First-principles data

| crystal | space group | system | method | remark | surface energy per unit area [J m-2] |
|---|---|---|---|---|---|
| AlB2-type zirconium diboride(11-20) | - | thickness t = 4.7 Å | RPBE | doubtful: it includes the strain energy of another functional's geometry | 3.24 |
| Ti2ZnSn(110) | #47 | thickness t = 4.7 Å | PET-OMAD-S (machine-learned potential) | - | 1.34 |
| BaPb(010) | #63 | thickness t = 12.9 Å | PW91 | doubtful: it includes the strain energy of another functional's geometry | 0.26 |
| alpha-calcium hydride(010) | - | thickness t = 8.8 Å | PBEsol | - | 0.76 |
| gamma′-TaCo3(111) | - | thickness t = 6.2 Å | MS2 | doubtful: it includes the strain energy of another functional's geometry | 3.27 |
| SrCdSnH2(11-20) | #156 | thickness t = 11.9 Å | r2SCAN | - | 0.55 |
| CoNiAl2(110) | #123 | thickness t = 6.0 Å | CHGNet 0.3.0 (machine-learned potential) | - | 1.29 |
| strontium zirconate(100) | #62 | thickness t = 5.8 Å | PBEsol | - | 1.13 |
| In2Ga3As4Sb(010) | #8 | thickness t = 4.2 Å | PET-OMat-S (machine-learned potential) | - | 0.38 |
| zirconium titanate(001) | #88 | thickness t = 10.4 Å | SevenNet-l3i5 (machine-learned potential) | - | 0.74 |
| ZrTiN2(110) | #123 | thickness t = 8.9 Å | PBE | - | 1.25 |
| BaSrZrTiO6(100) | #82 | thickness t = 5.7 Å | PBEsol | - | 0.93 |
| wurtzite CdSe | P63mc | (10-10) surface, 3.8 Å film | LDA | doubtful: it includes the strain energy of another functional's geometry | 0.42 |
| MgAu2PbSn2(11-20) | #160 | thickness t = 9.2 Å | r2SCAN | doubtful: it includes the strain energy of another functional's geometry | 0.65 |
| Y2Sc2InN5 | I4/mmm | (110) surface, 7.1 Å film | PBE | - | 0.89 |
| wurtzite magnesium telluride(11-20) | - | thickness t = 9.1 Å | LDA | doubtful: it includes the strain energy of another functional's geometry | 0.42 |